Computed values

Pd adatom on a free-standing 1H-MoS₂ monolayer with a single top-side S vacancy, biaxially stretched by 2%, adatom binding site reached from the lower side
functional: r²SCAN+rVV10
remark: this method missed its lab check
height above the sheet's mid-plane: -2.76 Å

W single atom + V_S(top) in free-standing 1T-HfS₂ monolayer, saddle-point geometry for through-sheet diffusion
functional: r²SCAN+rVV10
height above the sheet's mid-plane: -0.22 Å
Bader charge of W: 0.36 e
Hirshfeld moment of W: 0.57 μB
net spin moment: 2 μB
shortest W-S distance: 2.31 Å
shortest W-Hf distance: 2.64 Å